DFT results

1. Rh_6/Gr, most stable of the structures adsorbed flat: r²SCAN+rVV10 d_min(Rh-Rh) in the cluster 2.52 Å, distance to the nearest surface C atom 2.05 Å, total Bader charge of the cluster 0.71 e, cluster net spin magnetic moment from Hirshfeld analysis 0.0 Bohr magnetons, metal–support adhesion energy of the whole cluster, with the free cluster held in its adsorbed shape (positive if bound) 3.86 eV
2. Ge(100)-(2×1):H with one H per dimer atom, PCl3 adsorbed, lateral cell area: 1.28 nm²: r²SCAN+rVV10 (remark: not checked against measurements) molecular ΔE_ads (negative for binding) -0.34 eV
3. SiFI₂(ads) → SiFI(ads) + I(ads) on Si-terminated tetragonal WSi₂(112): harmonic transition-state theory on RPBE//rev-vdW-DF2 (remark: the surface itself rearranges) decadic logarithm of the forward rate coefficient in s⁻¹ at 200 °C 12.2, decadic logarithm of the forward rate coefficient in s⁻¹ at 300 °C 12.2, decadic logarithm of the forward rate coefficient in s⁻¹ at 400 °C 12.2, 300 °C reverse rate constant per site at unit coverages, log10(k/s⁻¹) 8.1
4. Pt/1H-TaS₂ free-standing monolayer with one S2 double vacancy, both S atoms of a column removed (one Pt atom), at the energy maximum along the penetration reaction coordinate: rev-vdW-DF2 atom–sheet distance, measured from the sheet's mid-plane 0.00 Å, net Bader charge of Pt -0.95 e, local magnetic moment on the Pt atom from Hirshfeld partitioning 0.00 Bohr magnetons, total magnetization 0 Bohr magnetons, d_min(Pt–Ta) 2.44 Å, E_def(sheet) 1.01 eV
5. non-crystalline In–Ga–Zn oxide with [In]:[Ga]:[Zn] = 1:2:1, O atom (neighbours Ga at 1.89 Å (which has 5 O), In at 2.10 Å (5 O), In at 2.18 Å (6 O)), quenched, defect-free, sample ID 2, 1 eV broadening applied, energy calibrant: measured ZnO peak: LAK with a full core hole on r²SCAN geometries (remark: such values missed their lab check; a learned potential made the glass) O K-edge onset energy (σ = 0.25 Mb) 531.31 eV, normalized first moment of the O K-edge XAS spectrum over 528–548 eV 538.60 eV, energy of the 1st of 3 peaks in the oxygen K-edge X-ray absorption spectrum 533.5 eV, photon energy of O K-edge absorption peak 2 of 3 535.8 eV, position of the 3rd of 3 oxygen K-edge X-ray absorption peaks 541.8 eV
6. a free-standing (001) film of 6 cation layers cut from tetragonal (P42/nmc) Hf0.5Zr0.5O2, indexed on a 3.6 × 3.6 × 5.2 Å cell, Hf and Zr in alternate planes, with 1 H2O taken up on each face per 26 Å² cell: LDA on r²SCAN+rVV10 geometries (remark: not checked against measurements; the film left that phase as it relaxed, and what it became depends on the search) slab energy in excess of the bulk crystal and free H₂O at 0 K, divided by the total area of both surfaces 0.153 J/m2, E − E_ref (ref.: bulk monoclinic P21/c with isolated H₂O at 0 K) 125.4 meV per cation
7. gas-phase reaction SbMe2(SiMe3) → SbMe2 + SiMe3: ωB97M-V//PBE0-D3(BJ) BDE_298 253.5 kJ mol⁻¹, reaction Gibbs free energy at 298 K and 1 bar 204 kJ mol⁻¹, reaction Gibbs free energy at 500 K and 1 bar 169 kJ mol⁻¹, reaction Gibbs free energy at 700 K and 1 bar 134 kJ mol⁻¹
8. hydrogen-terminated silicon (111) with one hydrogen atom on every surface atom, band of the symmetric C-H stretch of CH3 bonded to C (3 modes per cell) at the reacting site after the step Si-H* + Hf(NEtMe)4 → Si-Hf(NEtMe)3* + HNEtMe, lateral cell size 1.2 nm²: PBEsol (remark: the product may have lower forms) mean bond distance of the stretching bonds 1.103 Å
9. perovskite (SrTiO₃)_4 containing 1 Sr-site La and 1 Ti-site Al, lowest arrangement found, (111) film clamped to the lattice of SrRuO3, space group P1, pseudocubic axes a ≤ b ≤ c: PBEsol on r²SCAN+rVV10 geometries (remark: not checked against measurements; for one orientation of the dopants) mean Sr Born charge Z* parallel to a 2.58 e, average Born dynamical charge of Sr along b 2.53 e, average Born effective charge of Sr along the c axis 2.64 e, mean La Born charge Z* parallel to a 4.12 e, average Born dynamical charge of La along b 4.40 e, average Born effective charge of La along the c axis 4.28 e
10. polar orthorhombic (Pca21) HfO2 with Si on 6.25% of the cation sites, (111) film at +1% biaxial strain, one quasi-random Hf30Si2O64 cell, uniform polarization reversal through the tetragonal structure: LDA (remark: the same calculation in r2SCAN+rVV10 missed its lab check; the tetragonal structure is distorted; real films switch at far lower fields) intrinsic coercive field from the maximum slope of the switching path, forward 33.8 MV/cm, ideal coercive field from the steepest point of the switching energy profile, backward 9.3 MV/cm
11. LiPt (P-6m2): PBEsol + Boltzmann transport with electron-phonon scattering (remark: the same calculation in r2SCAN missed its lab check) a-axis phonon-limited resistivity at 295 K 3.46 μΩ cm, phonon-limited electrical resistivity along c at 295 K 11.0 μΩ cm, phonon-limited resistivity 3/Tr(σ) at 295 K 4.48 μΩ cm, electron mean free path λ at 295 K, from the ρλ product and the phonon-limited resistivity 22.7 nm
12. bare monoclinic HfO2(-111), ligand transfer O* + NbF5 → O-NbF4* + F*, which hands F to a top Hf atom (originally bonded to 6 O), 1.31 nm² cell: r²SCAN+rVV10 (remark: not checked against measurements) ΔE_ads before reaction (negative if bound) -3.50 eV, energy of the product relative to the separated reactants -3.46 eV, reaction energy relative to the separated reactants, at the most favorable site found -3.91 eV
13. HF* → F* + H* on Co/Si-terminated CoSi(100): RPBE//rev-vdW-DF2 (remark: not checked against measurements) reaction energy relative to isolated adsorbed species, without coadsorbate interactions -1.00 eV
14. Cu(100) whose terrace holds 1.0 Cl atoms per nm², etch step *Cu + *Cl → CuCl(g) (the Cu is an adatom, and takes Cl from the terrace), lateral cell area of 1.01 nm²: r²SCAN+rVV10 Cu-Cl separation at the saddle point (bond formed in the reaction) 2.56 Å, Cu–Cl separation at the saddle point (shortest of 4 bonds broken in the reaction) 2.43 Å, Cu–Cl separation at the saddle point (longest of 4 bonds broken in the reaction) 2.89 Å, lower bound on the barrier's imaginary frequency along the reaction coordinate at the transition state 58 cm-1
15. alpha-Al₂O₃, defect pair of silicon at the aluminum position and hydrogen in an interstitial position, charge +1, spin 1/2, about C1 symmetry, nucleus: Si with 6 O at 1.76 to 1.88 Å, part of the defect, 3.61 Å from the atom with the most spin: HSE06 (remark: this charge is never the stable one; the isotropic part lacks core polarization) ²⁹Si A-tensor principal component of least magnitude -7.95 MHz, ²⁹Si A-tensor principal component of second-largest magnitude -8.13 MHz, ²⁹Si HF tensor principal value Aii (largest in magnitude) -10.2 MHz
16. zinc-blende GaP (F-43m), Tc on Ga's site, net spin 0 μB at charge 0 and 1 μB at charge -1: r²SCAN + one-dimensional multiphonon theory with HSE06 coupling (remark: from an extrapolated curve; other routes probably dominate; such values missed their lab check badly, and real capture can be far faster) electron trapping cross-section at 300 K, direct multiphonon mechanism, trap charge 0 before capture 7.5e-16 cm²
17. bare Ir(111) slab, F atom (in F5Mo; bonded to Mo; one of 3 alike) of the adsorbed product of the step MoF6 → MoF5* + F*, at a coverage of 0.98/nm²: PBEsol ΔSCF on r²SCAN+rVV10 geometries (remark: not checked against measurements; the product may have lower forms) chemical shift of the fluorine 1s binding energy relative to fluorine bonded to molybdenum in MoF₆ vapour, corrected by adding the work function of the adsorbate-free surface -3.71 eV
18. hydrogenated amorphous silicon nitride (SiN:H) with 20% H (modelled as Si44N62H26), one CH4 molecule, at one cell's lowest site, centred 2.72 Å from the nearest atom of the undisturbed glass, closest contact H to H 2.21 Å, at rest: r²SCAN+rVV10 (remark: the glass is a bond-switching model) ω_harm of the guest (7th highest mode, fixed host) 1320 cm-1, ω_harm of the guest (8th highest mode, fixed host) 1320 cm-1, ω_harm of the guest (9th highest mode, fixed host) 1290 cm-1, ω_harm of the guest (10th highest mode, fixed host) 240 cm-1, ω_harm of the guest (11th highest mode, fixed host) 140 cm-1, ω_harm of the guest (12th highest mode, fixed host) 110 cm-1
19. non-crystalline In–Ga–Zn oxide with [In]:[Ga]:[Zn] = 3:1:1, Ga atom (bonded to 4 O; 2.57 Å from the defect) at interstitial H (charge +1; as a hydroxyl; nearest metals In at 2.5 Å, Ga at 2.6 Å, In at 2.7 Å, In at 2.7 Å and In at 2.8 Å): r²SCAN (remark: not checked against measurements; a learned potential made the glass; without the cell's charged background, about 0.2 eV higher per unit of positive charge; with the core hole its sign may differ) Ga 1s BE shift (initial state only) vs. mean Ga BE of the defect-free film 0.15 eV, initial-state ΔBE(Ga 1s) vs. the same atom without the defect 0.09 eV
20. HfO₂, tetragonal, S.G. P42/nmc, 12.5% of cation sites occupied by Ti, Hf₂₈Ti₄O₆₄ SQS supercell, one configuration, matched to the polar phase's (111) plane at 0% biaxial strain, own lowest-energy orientation: r²SCAN+rVV10 (remark: the tetragonal cell is distorted, and is tetragonal only on average) mass density 9.749 g cm⁻³, effective IR-active phonon frequency 255 cm-1
21. gas-phase dissociation MoCpF2 → MoCpF + F: r²SCAN-D4//ωB97X-D3(BJ) (remark: not checked against measurements; a ground state's spin is unsure) bond dissociation energy (BDE) at 0 K 4.95 eV
22. tetragonal SnO₂ (P42/mnm) with 3.12% of the O atoms replaced by F (1.7×10²¹ cm⁻³), without spin-orbit coupling, periodic arrangement of neutral dopant atoms, undoped bulk r2SCAN cell dimensions: r²SCAN (remark: the same calculation in HSE06 missed its lab check) Fermi energy EF above the valence-band maximum (VBM) 3.271 eV, optical band gap widening 1.721 eV, electron optical effective mass 0.458 m₀, unscreened plasma energy ħω_p 2.28 eV
23. cubic AlAs, cobalt at the aluminum position: DD-RSH-CAM (remark: this charge state isn't settled) minimum Co–As interatomic distance in charge state 0 2.47 Å, off-center displacement of Co (charge state 0) 0.00 Å, minimum Co–As interatomic distance in charge state -1 2.48 Å, off-center displacement of Co (charge state -1) 0.02 Å
24. atomic hydrogen adsorbate on unpassivated RuAl(110), surface coverage 1.00 /nm²: r²SCAN+rVV10 energy cost of deforming the surface to its adsorbed geometry 0.03 eV, interaction energy of adsorbate and substrate frozen in their adsorbed geometries -3.16 eV, nonlocal dispersion component of E_ads -0.03 eV, ΔZPVE upon adsorption 0.17 eV, top harmonic vibrational wavenumber of the adsorbate 1192 cm-1